Calculated properties

Crystal & Symmetry & Case & Method & Remark & Overall ΔE per removed atom [eV] \\
\hline
amorphous Al2O3 with 7.2 F per nm² & - & reaction Al* + 3 F* + CH3OH(g) → Al vacancy + AlF2(OCH3)(g) + HF(g) at a top Al atom (originally bonded to 2 O and 2 F), 1.11 nm² cell & r2SCAN+rVV10 & this method missed its lab check on which materials etch; one patch of a glass that a learned potential made; the surface is metastable, as it has a lower form & 3.81 \\
α-AlF$_3$(01$\bar{1}$2) with a single AlF$_3$ ad-unit & - & reaction Al* + 3 F* + Al(CH3)3(g) → AlF2(CH3)(g) + AlF(CH3)2(g) at the added Al atom (originally bonded to 5 F), 1.92 nm² cell & HSE06-D3(BJ)//r2SCAN+rVV10 & r2SCAN+rVV10 missed its lab check on which materials etch & 2.78 \\
bulk solid MgCl$_2$ & R-3m & etch reaction MgCl2(s) + 2 CF3COOH(g) → Mg(CF3COO)2(g) + 2 HCl(g) & ωB97M-V//r2SCAN+rVV10 & only r2SCAN+rVV10 has a lab check's verdict & 2.23 \\
HfF4(100) & - & reaction Hf* + 4 F* + 2 CH4(g) → Hf vacancy + HfF2(CH3)2(g) + 2 HF(g) at a top Hf atom (originally bonded to 6 F), 1.52 nm² cell & r2SCAN+rVV10 & this method missed its lab check on which materials etch & 8.35 \\
fluorinated beta-Ga$_2$O$_3$(010), 11.6 F/nm² & - & reaction Ga* + 3 F* + 2 NH3(g) → Ga vacancy + GaF3(NH3)2(g) at a top Ga atom (originally bonded to 3 F and 2 O), 1.37 nm² cell & RPBE//r2SCAN+rVV10 & not checked against measurements; the surface is metastable, as it has a lower form & 0.29 \\
fluorinated monoclinic HfO2(-111), with 18.3 F per nm² & - & reaction Hf* + 4 F* + 2 NH3(g) → Hf vacancy + HfF2(NH2)2(g) + 2 HF(g) at a top Hf atom (originally bonded to already come out onto the surface, 6.3 Å from its site, and has 6 F), in a rebuilt form of the surface, 1.31 nm² cell & HSE06-D3(BJ)//r2SCAN+rVV10 & r2SCAN+rVV10 missed its lab check on which materials etch; the surface has many rebuilt forms, and lower ones may exist; the surface is metastable, as it has a lower form & 4.90 \\
β-ZrF4(-111) & - & reaction Zr* + 4 F* + CO(g) → Zr vacancy + ZrF4(CO)(g) at a top Zr atom (originally bonded to 6 F), 1.80 nm² cell & r2SCAN+rVV10 & not checked against measurements & 2.40 \\
bulk ZrO2 & P21/c & etch reaction ZrO2(s) + 4 HCOOH(g) → Zr(HCOO)4(g) + 2 H2O(g) & RPBE//r2SCAN+rVV10 & only r2SCAN+rVV10 has a lab check's verdict & 0.29 \\
bulk solid ZnCl$_2$ & Pna21 & etch reaction ZnCl2(s) + CH4(g) → ZnCl(CH3)(g) + HCl(g) & rev-vdW-DF2//r2SCAN+rVV10 & only r2SCAN+rVV10 has a lab check's verdict & 2.56 \\
fluorinated bixbyite In$_2$O$_3$(111) with 3.4 F/nm² & - & reaction In* + 3 F* + PMe3(g) → In vacancy + InF3(PMe3)(g) at a top In atom (originally bonded to 3 O and 3 F), 1.78 nm² cell & RPBE//r2SCAN+rVV10 & not checked against measurements & 2.57 \\
Cu (bulk) & Fm-3m & etch reaction Cu(s) + H(Me2amd)(g) → Cu(Me2amd)(g) + 0.5 H2(g) (Me2amd = N,N'-dimethylacetamidinate) & RPBE//r2SCAN+rVV10 & only r2SCAN+rVV10 has a lab check's verdict & 2.63 \\
adsorbate-free wurtzite ZnO(10$\bar{1}$0) & - & reaction Zn* + 2 HCl(g) + THF(g) → Zn vacancy holding 2 H + ZnCl2(THF)(g) at a top Zn atom (originally bonded to 3 O), 1.34 nm² cell & RPBE//r2SCAN+rVV10 & not checked against measurements & -1.97 \\
bulk solid InF$_3$ & R-3c & etch reaction InF3(s) + 3 HNMe2(g) → In(NMe2)3(g) + 3 HF(g) & HSE06-D3(BJ)//r2SCAN+rVV10 & only r2SCAN+rVV10 has a lab check's verdict & 4.93 \\
MgF$_2$(110) surface & - & reaction Mg* + 2 F* + SiBr4(g) → Mg vacancy + MgFBr(g) + SiFBr3(g) at a top Mg atom (originally bonded to 5 F), 1.58 nm² cell & rev-vdW-DF2//r2SCAN+rVV10 & r2SCAN+rVV10 missed its lab check on which materials etch & 4.72 \\
HfF$_4$(100) surface & - & reaction Hf* + 4 F* + Si(CH3)3(OCH3)(g) → Hf vacancy + HfF3(OCH3)(g) + SiF(CH3)3(g) at a top Hf atom (originally bonded to 6 F), 1.52 nm² cell & rev-vdW-DF2//r2SCAN+rVV10 & r2SCAN+rVV10 missed its lab check on which materials etch & 2.52 \\
CoCl$_2$(10$\bar{1}$4) surface & - & reaction Co* + 2 Cl* + 2 Hhfac(g) → Co vacancy + Co(hfac)2(g) + 2 HCl(g) at a top Co atom (originally bonded to 5 Cl), 1.49 nm² cell & rev-vdW-DF2//r2SCAN+rVV10 & r2SCAN+rVV10 missed its lab check on which materials etch; another spin state is close in energy & 1.51 \\
NiCl2(10-14) & - & reaction Ni* + 2 Cl* + 2 PMe3(g) → Ni vacancy + NiCl2(PMe3)2(g) at a top Ni atom (originally bonded to 5 Cl), 1.44 nm² cell & ωB97M-V//r2SCAN+rVV10 & not checked against measurements; another spin state is close in energy & 0.56 \\
bulk solid ScF$_3$ & Pm-3m & etch reaction ScF3(s) + 2 H(Me2amd)(g) → ScF(Me2amd)2(g) + 2 HF(g) (Me2amd = N,N'-dimethylacetamidinate) & rev-vdW-DF2//r2SCAN+rVV10 & only r2SCAN+rVV10 has a lab check's verdict & 3.76 \\
bulk solid ZnF$_2$ & P42/mnm & etch reaction ZnF2(s) + 2 Hhfac(g) → Zn(hfac)2(g) + 2 HF(g) & HSE06-D3(BJ)//r2SCAN+rVV10 & only r2SCAN+rVV10 has a lab check's verdict; a structure isn't fully relaxed & 1.27 \\
GaF$_3$(01$\bar{1}$2) surface at its five-coordinated site & - & reaction Ga* + 3 F* + PMe3(g) → Ga vacancy + GaF3(PMe3)(g) at a top Ga atom (originally bonded to 5 F), 2.01 nm² cell & ωB97M-V//r2SCAN+rVV10 & not checked against measurements & 2.85 \\
YF$_3$(010) surface & - & reaction Y* + 3 F* + 3 Ga(NMe2)3(g) → Y vacancy + Y(NMe2)3(g) + 3 GaF(NMe2)2(g) at a top Y atom (originally bonded to 8 F), 1.66 nm² cell & r2SCAN+rVV10 & this method missed its lab check on which materials etch & 8.72 \\